DFT results

Q: What does AMSET without the carriers' screening of phonons (r2SCAN's bands fitted to HSE06's, with spin-orbit coupling) give for SnSb2Te4 (P63mc) (temperature: 600, bands: hse06, carriers: holes, doping: 19)?
A: The μp at 600 K from AMSET is 111 cm² V⁻¹ s⁻¹, the AMSET hole mobility along the second-best axis at 600 K is 135 cm² V⁻¹ s⁻¹, the POP share of the total hole scattering rate at 600 K (pure crystal) is 91 %, the intrinsic hole–polar-phonon scattering rate at 600 K is 53.1 per ps, the hole mobility at p = 10¹⁹ cm⁻³ and 600 K (AMSET) is 90 cm² V⁻¹ s⁻¹ and the AMSET electrical conductivity at 600 K for a hole concentration of 10¹⁹ cm⁻³ is 146 S/cm.

Task: estimate the r2SCAN with independent particles and HSE06's gap result for orthorhombic ZnLa2O4 (No. 62).
Answer: Vd 34.0, spread of the absorption onset energy E_onset between polarisations 0.66 eV, independent-particle electronic dielectric constant 3.65, theoretical maximum solar cell efficiency for a film 500 nm thick 0.0 % and abs. coeff. (589 nm) 0.00 per μm

Task: estimate the Boltzmann equation in PET-MAD, on a structure that the potential relaxed and DFT didn't result for triclinic Be3CuBS5 (No. 1) (temperature: 300).
Answer: coherence (tunnelling) conductivity normalised to total κL at room temperature (BTE, MLIP force constants) 1.15 %, four-phonon scattering fraction for heat-carrying phonons at room temperature (BTE, MLIP) 6.2 %, Λ at κ_cum/κL = 0.5 (MLP-based phonon BTE, 300 K) 198.1 nm, lattice contribution to the a-axis thermal conductivity at room temperature (MLFF + BTE) 15.66 W/mK, bb component of the lattice thermal conductivity tensor at room temperature (BTE with MLIP force constants) 15.45 W/mK and lattice thermal conductivity κL in the c direction at room temperature from the phonon BTE with a machine learning interatomic potential 16.82 W/mK

Q: What does r2SCAN give for trigonal SnAlSbO6(10-11) (No. 149) (remark: may be polar)?
A: The E_surf is 1.54 J m-2.

Task: estimate the r2SCAN result for monoclinic Mo3VO11F (No. 7).
Answer: density 4.27 g/cc, decomposition energy ΔEd (compound minus competing phases) 9 meV/atom and atomization energy per atom 5.56 eV atom⁻¹

Q: What does r2SCANh give for Ni7O8 (Fm-3m)?
A: The formation energy from the elements is -1.41 eV atom⁻¹.

Q: What does r2SCAN+rVV10 give for BiNF (R3m) (no spin)?
A: The volume is 14.7 A^3/atom.

Task: estimate the phonons at Γ and the response to a field (r2SCAN) result for rhombohedral In2Se3 (indium(III) selenide) (No. 160) (temperature: 600, bands: hse06, carriers: holes, doping: 19).
Answer: static dielectric constant εs (AMSET input) 12.0 and polar phonon effective energy ħω_eff 25 meV

Task: estimate the PBE0 result for tetragonal ordered Hf0.5Ti0.5O2 (No. 141).
Answer: magnetic moment per atom 0.00 Bohr magnetons per atom

Task: estimate the r2SCAN+rVV10 result for cubic W3Sb (No. 223).
Answer: magnetic moment per atom 0.00 Bohr magnetons per atom

Q: What does r2SCAN give for rhombohedral NbZr4Mg3N8 (No. 166)?
A: The bulk modulus B0 is 219 GPa.

Task: estimate the r2SCAN result for hexagonal YLu2 (No. 191).
Answer: formation energy from the elements 0.10 eV atom⁻¹

Task: estimate the r2SCAN+rVV10 result for CuGaSb2 (Pca21).
Answer: shear modulus of elasticity 34 GPa and Young's modulus of elasticity 86 GPa

Task: estimate the r2SCAN result for LiGa2Al4SnAs7 (R3m).
Answer: volume 23.4 A^3/atom

Task: estimate the HSE06 result for trigonal HfPd2S6 (No. 164).
Answer: computed energy band gap 1.06 eV

Q: What does r2SCANh give for monoclinic SrTaO2N (strontium tantalum oxynitride) (No. 9)?
A: The computed minimum vertical gap between the valence and conduction bands is 2.33 eV, the computed energy gap including spin-orbit interaction is 2.27 eV, the density is 7.98 g/cc and the decomposition energy ΔEd (compound minus competing phases) is -36 meV/atom.
As measured, SrTaO2N (I4/mcm) has an optical gap of 2.1 eV (powder, diffuse reflectance onset). As measured, SrTaO2N (perovskite, I4/mcm) has an optical gap of 2.1 eV (powder, 298 K, diffuse reflectance onset).

Q: What does r2SCAN give for BaAu2O4 (I41/a)?
A: The average O 1s screening shift is 0.72 eV.

Task: estimate the PBEsol result for monoclinic PaTh3C4 (No. 12).
Answer: formation energy from the elements -0.32 eV atom⁻¹

Task: estimate the r2SCAN result for ScS (P-6m2).
Answer: density 3.58 g/cc, decomposition energy ΔEd (compound minus competing phases) 52 meV/atom, atomization energy per atom 5.56 eV atom⁻¹ and density of states at the Fermi level 0.54 per eV per atom
Experimentally, ScS (Fm-3m) has a density of 3.59 g/cm³ (pycnometry).

Task: estimate the r2SCAN result for tetragonal NiAcGe2Si (No. 107).
Answer: volume 19.1 A^3/atom

Task: estimate the Boltzmann transport with scattering in proportion to the density of states (r2SCAN's bands fitted to HSE06's, with spin-orbit coupling) result for Ra3SnO (Pm-3m) (temperature: 300, bands: hse06).
Answer: thermoelectric power of the undoped compound at room temperature, with relaxation time inversely proportional to the density of states 44 μV/K

Q: What does r2SCAN, of the electrons alone, at long wavelengths give for monoclinic Bi2BaO4 (No. 12)?
A: The birefringence Δn is 0.216 and the real part of the refractive index is 2.166.

Q: What does HSE06 give for tetragonal ordered In0.25Al0.75As (No. 121)?
A: The volume is 24.1 A^3/atom.

Task: estimate the DD-r2SCANH with spin-orbit coupling result for double perovskite Ba2ScNbO6 (Fm-3m).
Answer: DD-r²SCANH direct–fundamental gap difference Eg,dir − Eg 0.00 eV

Task: estimate the r2SCAN result for tetragonal PdLiH2 (No. 141).
Answer: formation energy from the elements -0.39 eV atom⁻¹

Task: estimate the r2SCAN+rVV10 result for monoclinic AsTe2 (No. 5).
Answer: magnetic moment per atom 0.00 Bohr magnetons per atom

Q: What does r2SCAN+rVV10 give for trigonal Na2SiC2O4F6 (No. 164)?
A: The magnetic moment per atom is 0.00 Bohr magnetons per atom.

Task: estimate the r2SCAN result for monoclinic Si3Te5Se (No. 14).
Answer: density 4.47 g/cc and atomization energy per atom 3.26 eV atom⁻¹

Q: What does r2SCAN+rVV10 give for the (211) surface of PbSn2Po2Te (I4/mmm)?
A: The E_surf is 0.40 J m-2.

Q: What does r2SCAN give for YMg2SbO6 (C2/m)?
A: The shear modulus of elasticity is 74 GPa and the Young's modulus of elasticity is 184 GPa.

Q: What does r2SCAN, with independent particles give for Ti2TaRe3 (Cmmm)?
A: The film k at 365 nm is 2.67 and the thin-film refractive index (n) at λ = 365 nm is 4.15.

Task: estimate the r2SCAN result for tetragonal CoTaHf(100) (No. 127) (ISPIN = 1).
Answer: E_surf 2.41 J m-2